Simulation summary

formula & case & functional & remark & ¹⁷O QCC (C_Q) [MHz] \\
\hline
amorphous InGaZnO$_4$ (a-InGaZnO$_4$) & O atom (bonded to 1 In, 1 Ga and 1 Zn; 3.06 Å from the defect) at interstitial H (charge -1; as H on metal; nearest metals Zn at 1.7 Å, Zn at 1.7 Å, Ga at 2.8 Å, Zn at 3.4 Å and Ga at 3.5 Å) & LAK on r2SCAN geometries & such values missed their lab check; a learned potential made the glass; usually not the lowest form at this charge; includes a lasting rearrangement of the glass & 5.14 \\